Calculations on Cd3Pb4S3Se4 (R3m) (on the lattice of Mg3Pb4S3Se4) with r2SCAN yield a calculated band gap E_g of 0.63 eV. With PBEsol, we obtain for ZnV2O6 (zinc metavanadate) (No. 12) (at the lattice parameters of CdV2O6) a lowest ω_opt(Γ) (< 0 if imaginary) of 101.1 cm-1, an average ε_∞ of 5.851 and an orientationally averaged refractive index in the long-wavelength limit of 2.419.